| Crystal | Space group | Functional | Result |
|---|---|---|---|
| Au4AlP10 | R3m | DFT (r2SCAN) | C_abs/V of a small sphere in water (400–700 nm) 5.6 μm²/μm³; C_abs/V of a small sphere in water (700–1350 nm) 2.3 μm²/μm³ |
| MgPtP | Pmc2₁ | hybrid DFT (HSE06) | calculated electronic band gap Eg with SOC included 0.00 eV |
| Hf₅MoN₆ | C2/m | DFT (r2SCAN) | avg. Bader charge (Hf) 2.11 e; avg. Bader charge (Mo) 1.07 e; avg. Bader charge (N) -1.94 e |
| Ti₄Zn₃Sn | Pmma | DFT (r2SCAN) | avg. Bader charge (Ti) 0.94 e; avg. Bader charge (Zn) -0.87 e; avg. Bader charge (Sn) -1.16 e |
| PtIn₈O₈ | Fm-3m | DFT (r2SCAN) | stiffness coefficient c11 243 GPa; stiffness coefficient c12 77.1 GPa; stiffness coefficient c44 33.3 GPa |
| CaPd₂PtB | P4/mmm | DFT (r2SCAN) | average Bader volume of Ca 12.1 Å^3; average Bader volume of Pd 18.8 Å^3; average Bader volume of Pt 21.9 Å^3; average Bader volume of B 6.7 Å^3 |
| YRh2Si | P63/mmc | DFT (r2SCAN) | bulk modulus 168 GPa |
| V₁₂AlSn₂Sb | Pmmm | DFT (r2SCAN) | dNN(V–V) 2.28 Å; V–Al nearest-neighbor distance 2.66 Å; V–Sb nearest-neighbor distance 2.75 Å; V–Sn nearest-neighbor distance 2.75 Å |
| YAgIn₂ | P4/mmm | DFT (r2SCAN) | number of 4d electrons per yttrium atom in filled states 2.3; normalized first moment of the occupied Y 4d projected density of states about EF -1.87 eV; number of 4d electrons per silver atom in filled states 9.8; normalized first moment of the occupied Ag 4d projected density of states about EF -4.78 eV; number of 5s electrons per indium atom in filled states 1.2; normalized first moment of the occupied In 5s projected density of states about EF -5.38 eV |
| Ca₃Ag₂Zn₉ | Immm | DFT (r2SCAN) | volume per atom 18.5 A^3/atom |
| InVCl₂F | P4/mmm | r2SCAN + spin-orbit coupling | magnetic anisotropy constant K -0.038 MJ/m³; magnetocrystalline anisotropy (MCA) -0.025 meV per magnetic atom |
| MgHf2In3 | Cmmm | DFT (r2SCAN) | average Bader volume of Mg 6.8 Å^3; average Bader volume of Hf 19.3 Å^3; average Bader volume of In 27.5 Å^3 |